DFT results

With PBEsol, we obtain for Mn substituting for Ru at the Σ3 (112)[1-10] symmetric tilt grain boundary in RuAl with the CsCl structure (solute concentration at the boundary of 1 atom/0.87 nm²) (remark: not checked against measurements) a min E_seg vs. substitutional solute in bulk RuAl (E_seg < 0: segregation favored) of -0.30 eV.